* NaVTe2 (space group P-3m1): PBE calculated density 5.14 g/cm3, decomposition energy (negative if stable) 21 meV atom⁻¹, atomisation energy per atom 3.36 eV atom⁻¹, Fermi-level density of states 1.15 per eV per atom